According to r2SCAN+rVV10, the reaction Ge-Se + NH3 → Ge-NH2 + H-Se of one molecule with one Ge-Se bond in amorphous GeSe2 (at one 2.4 Å bond picked for a low transition state, with the attacked Ge bonded to 4 Se, and the leaving Se to 2 Ge at an angle of 79° to the bond, with the molecule beside it, before it reacts) (remark: a learned potential made the glass) has a d(Ge–Se) between the attacked and leaving atoms of 2.42 angstrom, a r(Ge_attacked–N_molecule) of 2.27 angstrom, a distance between the N of the molecule and the transferred H of 1.02 angstrom and a r(leaving Se···transferred H) of 3.08 angstrom.

At the r2SCAN+rVV10 level, the reaction Ge-Se + HCl → Ge-Cl + H-Se of one molecule with one Ge-Se bond in amorphous-phase GeSe (one 2.4 Å bond taken as typical, in a 98° Ge–Se–Ge linkage with 4 Se on the attacked Ge and 2 Ge on the leaving-group Se, reactant state with the molecule nearby) (remark: a learned potential made the glass) shows a d(Ge–Se) between the attacked and leaving atoms of 2.39 angstrom, a r(Ge_attacked–Cl_molecule) of 3.99 angstrom, a distance between the Cl of the molecule and the transferred H of 1.33 angstrom and a r(leaving Se···transferred H) of 2.94 angstrom.